Simulation summary

When rock-salt chromium nitride(001) in Fm-3m, #225 (4.1 Å thick) is calculated with PBEsol+SOC (remark: not the ground state; doubtful), the density of states within about 0.2 eV of the Fermi level is 1.151 states/eV per atom and the largest spin moment on one atom is 1.304 μB. We ran DFT-PBEsol on the (100) surface of SrCoNiP2 in I-4m2 (7.6 Å film) and found that its density of states within about 0.2 eV of the Fermi level is 0.563 states/eV per atom and its largest spin moment on one atom is 0.000 μB.